SrLaCoH6(110) surface [No. 216], 10.3 Å thin film by DFT (r2SCAN) (remark: doubtful) => work function 2.87 eV
Sc2RuIn(110) surface [No. 123], 9.2 Å thin film by v2-sregTM => work function 4.06 eV
TaAlN2(11-20) surface [No. 156], 4.7 Å thin film by DFT-PBEsol => work function 3.42 eV
Zr2AuC(100) surface [No. 63], 8.1 Å thin film by DFT (r2SCAN) => work function 3.46 eV
YAgSn, (10-10)-oriented film, t ≈ 8 Å, outermost Ag atoms replaced with Au by DFT (LDA) => work function 4.91 eV
CrPdAs(001) surface [No. 62], 3.8 Å thin film by DFT-PBEsol => work function 4.34 eV
Sn5HgSe6(010) surface [No. 12], 6.3 Å thin film by DFT (r2SCAN) => work function 4.36 eV
Ir3RhCo4(11-20) surface [No. 160], 6.6 Å thin film by DFT (r2SCAN) => work function 4.55 eV
WIr, (110)-oriented film, thickness ≈ 8 Å, indexed as {100} in the underlying cubic cell, Co substituted for the outermost Ir by DFT (LDA) => work function 4.66 eV
YNiSiN, (100)-oriented film, around 7 Å in thickness, indices relative to the ordered structure's axes, outermost Ni exchanged for Fe by hybrid DFT (HSE06) (remark: doubtful) => work function 3.67 eV
Rb4PtAs2(11-20) surface [No. 166], 11.6 Å thin film by AM05 => work function 1.51 eV
Pt4ZnAl3 [I4/mmm], (100) surface, 10.0 Å film by DFT (r2SCAN) => work function 5.00 eV
MgAg2In(110) surface [No. 225], 9.4 Å thin film by DFT-PBEsol => work function 4.24 eV
Ni4S(001) surface [No. 114], 7.5 Å thin film by MS1 => work function 4.35 eV
Ba3Ti2O6(101) surface [No. 139], 3.9 Å thin film by DFT (r2SCAN) => work function 2.45 eV
La3FeAu(010) surface [No. 12], 5.7 Å thin film by WC => work function 1.87 eV
ZrRu2Si2, (100)-oriented film, film thickness ~8 Å, plane indexed on the ordered lattice by DFT (r2SCAN) => work function 4.77 eV
Ti3Nb2Al2 [R-3m], (0001) surface, 13.3 Å film by SCAN+rVV10 => work function 3.20 eV
MnB(001) surface [No. 63], 4.4 Å thin film by DFT (LDA) => work function 4.60 eV
Ta7Nb(100) surface [No. 139], 9.3 Å thin film by DFT (LDA) => work function 4.55 eV
FePt2Ni6 [C2/m], (001) surface, 14.4 Å film by DFT-PBEsol => work function 5.06 eV
Ir2CoAl(11-20) surface [No. 156], 8.1 Å thin film by hybrid DFT (HSE06) (remark: doubtful) => work function 4.46 eV
Zr2Se(11-20) surface [No. 194], 5.2 Å thin film by r2SCAN+SOC => work function 3.59 eV
Ni7Al(100) surface [No. 139], 5.2 Å thin film by hybrid DFT (HSE06) (remark: doubtful: the cells may be in different spin or electronic states, so their differences needn't come from the stated change) => work function 4.26 eV